Computed values

We ran r2SCAN on intermetallic HfMn₂Pt₉ (P4/mmm) and found that its heat of formation is -0.73 eV per atom.
We ran AM05 on Ge_Al (8-fold site) in intermetallic HfNi₄Al₃ (R3̄m) (1 in 12) and found that its density of electronic states g(E) within roughly 0.4 eV on either side of the Fermi level is 0.547 states/eV per atom.
When a neutral Sn vacancy (site 3 of 3) in La2Pd3InSn4 (P-4m2) (30-atom cell, from the pure elements) is calculated with PBEsol, the formation energy E_f is 1.15 eV.
We ran LAK on Sr2Sb2O4BrCl (Pm) (remark: doubtful: it includes the strain energy of another functional's geometry) and found that its heat of formation is -2.35 eV per atom.
When V_Al× (next to 6 Al, 7 Cu and 1 Zr) in intermetallic ZrCu₇Al₅ (C2) (26-atom cell) is calculated with HSE03, the density of electronic states g(E) within roughly 0.4 eV on either side of the Fermi level is 0.315 states/eV per atom.
When the (100) Hf₄ZrC₂N₃ surface (C2/m) (14.0 Å film) is calculated with HSE12 (remark: doubtful: it includes the strain energy of another functional's geometry), the surface energy γ is 2.94 J m-2.
We ran HSE06 on the (100) ordered In₀.₄Ga₀.₂Al₀.₄As surface (C2) (13.9 Å film) and found that its CBM depth below vacuum is 3.35 eV.
When the (100) Ge₂C surface (I4̄m2) (7.0 Å film) is calculated with HSE06, the density of electronic states g(E) within roughly 0.2 eV on either side of the Fermi level is 0.157 states/eV per atom.
We ran TASK on a 2D sheet of ordered In₀.₅Ga₀.₅Se₀.₅Te₀.₅ (P3m1) (1 layer) (remark: doubtful) and found that its CBM depth below vacuum is 4.08 eV.
We ran MACE-MPA-0 (machine-learned potential) on Bᵢ× in intermetallic SrCu₂Al₃ (Cmcm) (24-atom cell, from the pure elements) and found that its formation energy E_f is 0.95 eV.
When MgCr5Te6Se2 (R3m) is calculated with PBEsol (remark: doubtful: the average over energy may be far from the value at the Fermi level itself, and can even change the other way), the density of electronic states g(E) within roughly 0.4 eV on either side of the Fermi level is 0.287 states/eV per atom.
When the (110) surface of SnSTe (Imma) (11.1 Å film) is calculated with r2SCAN (remark: doubtful: this method may have relaxed the cell to another structure than the given one), the ionization potential is 5.79 eV.
We ran HSE06 on SrPdCuAsSb (P4/nmm) and found that its density of electronic states g(E) within roughly 0.2 eV on either side of the Fermi level is 0.299 states/eV per atom.
We ran MACE-MPA-0 (machine-learned potential) on the (100) surface of Sc2Pt2Ga (Immm) (6.3 Å film) and found that its surface energy γ is 1.32 J m-2.
When ordered SrPb₂Te₀.₅Se₂.₅ (C2) is calculated with mBEEF (remark: doubtful: it includes the strain energy of another functional's geometry), the SrPb₂Te₃–SrPb₂Se₃ mixing energy (Immm endmembers as reference) is 9.488 meV/atom.
When Cd substituting for Mg in half-Heusler MgNiSb (F-43m) (1 in 8) is calculated with r2SCAN, the ΔE_sub is 0.91 eV.
We ran PET-OMat-S (machine-learned potential) on intermetallic Ti₂NbAl₅ (I4/mmm) and found that its C44 is 98.60 GPa, its Poisson's ratio (Voigt–Reuss–Hill average) is 0.251, its polycrystalline longitudinal sound velocity is 7.134 km s⁻¹, its speed of sound (shear waves, polycrystal) is 4.112 km s⁻¹ and its Debye temperature from elastic constants is 538.3 K.
When intermetallic Zr₂V₃Pt (P6₃/mmc) is calculated with r²SCAN+SOC, the calculated band-gap energy is 0.00 eV.
When Au substituting for Mg (13-fold site) in Mg6CoSn2 (P-62m) (1 in 18) is calculated with HSE06 (remark: doubtful: it includes the strain energy of another functional's geometry), the ΔE_sub is -0.17 eV.
When a (0001)-oriented film of intermetallic Fe₇Ni₂ (about 7 Å thick ({111} on the underlying cubic axes), with Co for the outermost Fe) is calculated with PBEsol, the average nearest-neighbor distance is 2.317 angstrom, the thickness between the outermost atoms is 6.055 angstrom and the nearest-neighbor distance between a substituted site and the rest of the film is 2.253 angstrom.
We ran PBEsol on the (100) intermetallic MnRh₅Cu₂ surface (I4/mmm) (7.5 Å film) and found that its net magnetic moment μ is 0.31 μB/atom.
When Ir_Pt× in intermetallic Ir₇Pt (Fm3̄m) (32-atom cell, Ir-rich) is calculated with r²SCAN+SOC, the formation energy E_f is -0.16 eV.
When a sheet of Sn2TeS6 (P-31m) (4 layers) is calculated with rVV10, the cleavage energy Ecl is 0.36 J m-2.
When V_Pt× in B33 HfPt (Cmcm) (24-atom cell, Hf-rich) is calculated with LDA (remark: doubtful: it includes the strain energy of another functional's geometry), the formation energy E_f is 1.62 eV.
We ran r2SCAN on the (010) facet of GaAl₂Sb₃ (gallium aluminum antimonide) (Cc) (6.5 Å film) and found that its surface energy γ is 0.63 J m-2.
We ran r²SCAN+D3(BJ) on N_O (site 2 of 3) in BaO₆Cl₂ (Fdd2) (1 in 24) and found that its ΔE_sub is 4.37 eV.
We ran r2SCAN on Zn substituting for Cu in CaRhCu4 (F-43m) (1 in 16) and found that its unit-cell parameter a is 6.981 angstrom, its average of the 6 shortest interatomic distances from the doping site is 2.479 angstrom and its volume change per atom is 0.721 %.
When V_Ti× in K₂TiRuO₆ (potassium titanium ruthenium oxide) (Fm3̄m) (40-atom cell) is calculated with HSE12s, the density of electronic states g(E) within roughly 0.4 eV on either side of the Fermi level is 0.188 states/eV per atom.
We ran PBEsol on Cd_Mn in intermetallic MnFe₂Al (I4/mmm) (1 in 8) (remark: doubtful: the moment doesn't fit the electron count, so bands are partly filled on this k-mesh) and found that its total magnetic moment per cell is 1.853 μB and its largest atomic spin magnetic moment is 2.219 μB.
We ran PBEsol on Ba substituting for Sr in SrLaSi4 (I-4m2) (1 in 9) and found that its ΔE_sub is 0.19 eV.
We ran r2SCAN on the (100) ordered Ta₀.₁₂₅Nb₀.₈₇₅ surface (I4/mmm) (11.6 Å film) and found that its average nearest-neighbor distance is 2.784 angstrom, its geometric slab thickness excluding atomic radii is 9.176 angstrom and its minimum distance between any two atoms is 2.749 angstrom.
We ran LDA on As_O in pyrite-type tin dioxide (Pa3̄) (1 in 16) and found that its calculated width of the largest electronic gap close to EF is 0.501 eV and its calculated E_gap (HOMO-LUMO) is 0.000 eV. Measurements on undoped SnO2 (phase not stated) find a band gap of 3.5 eV (before swift heavy ion irradiation).